Simulation summary

Task: estimate the rev-vdW-DF2 result for the band of the antisymmetric Si-H stretch of SiH2 bonded to Cl and Si (one mode per cell) at the reacting site after the step SiH2Cl2(g) → SiH2Cl* + Cl* (at an adatom and the nearest rest atom (bare Si and bare Si)) on clean Si(111)-2×2 with adatoms (1.5 nm² cell) (remark: the product may have lower forms).
Answer: harmonic wavenumber 2143 cm-1

Q: What does DFT-r2SCAN give for a H–O defect pair (H_i–O_i) in 4H-SiC (#186) (4H polytype, charge +1, Cs symmetry, local vibrational mode: the 7th highest of 7, in a phonon gap) (remark: its lab check passed, but had no case like this)?
A: The harmonic wavenumber is 658 cm-1 and the harmonic wavenumber (¹⁸O in place of ¹⁶O at the defect's O) is 649 cm-1.

Q: What does r2SCAN+rVV10 give for the band of the antisymmetric N-H stretch of weakly hydrogen-bonded NH2 bonded to Si (4 modes per cell) at the reacting site after the step N-H* + MoF6 → N-MoF5* + HF on (0001) face of beta-Si3N4 carrying 6.0 NH2 sites and 6.0 NH sites per nm² (1.5 nm² cell) (remark: such values missed their lab check in r2SCAN+rVV10; the product may have lower forms)?
A: The harmonic wavenumber (intensity-weighted mean) is 3612 cm-1 and the harmonic wavenumber with D in place of H is 2662 cm-1.

Task: estimate the r2SCAN+rVV10 result for the band of the bend of OH bonded to Si (mixed with the motion of the slab's own bonds; Si-O stretch of OH bonded to Si; the 3rd highest in wavenumber of 4 such; one mode per cell) at the reacting site before the step O-H* + SiMe3(NMe2) → O-SiMe2(NMe2)* + CH4 on amorphous SiO2 with 4.1 OH per nm² (1.5 nm² cell) (remark: such values missed their lab check in r2SCAN+rVV10; one small patch, and a learned potential made the glass; less sure, as it couples to atoms that were held).
Answer: harmonic wavenumber 870 cm-1